Calculated properties

Crystal & Space group & Functional & Mean bond length at the In site for 4-fold coordination [Å] & Mean bond length at the Sc site for 4-fold coordination [Å] \\
\hline
ScInGa$_{2}$B$_{4}$N$_{8}$ & C2, #5 & PBEsol & 2.104 & 2.064 \\